With hybrid DFT (HSE06), we obtain for InGa2AlP4 in I-42m a computed electronic band gap of 2.30 eV.